Znᵢ in hexagonal La₂O₃ was studied in r2SCAN meta-GGA, where its distance from the Zn atom to its nearest neighbour, O (charge -1) equals 2.29 Å.